Simulation summary

compound & system & method & remark & result \\
\hline
O-vacancy defect near the interface of an amorphous SiO2 film on amorphous InGaZnO4 (model #2) & 0.5 Å into the amorphous SiO2 from interface 2, total charge +1, reaction: H in the O vacancy → the vacancy + H on a nearby anion & r2SCAN + harmonic transition-state theory & one path at one site in one model; only H's modes are counted, with one too many at the saddle; no tunnelling; not checked against measurements & kH/kD for the forward reaction at 125 °C 1.3; kH/kD for the forward reaction at 400 °C 1.1 \\
BF3 + AlCl3 → BClF2 + AlCl2F (gas-phase ligand exchange) & - & collision-limit rate theory on PW6B95-D3(BJ)//ωB97X-D3(BJ) & not checked against measurements; no saddle was found, and the real rate may be far lower & log10 of the upper-bound bimolecular rate constant in cm³/(molecule·s) at 100 °C (high-pressure limit) -14.5; log10 of the upper-bound bimolecular rate constant in cm³/(molecule·s) at 200 °C (high-pressure limit) -13.2; log10 of the upper-bound bimolecular rate constant in cm³/(molecule·s) at 300 °C (high-pressure limit) -12.3; log10 of the upper-bound bimolecular rate constant in cm³/(molecule·s) at 400 °C (high-pressure limit) -11.7 \\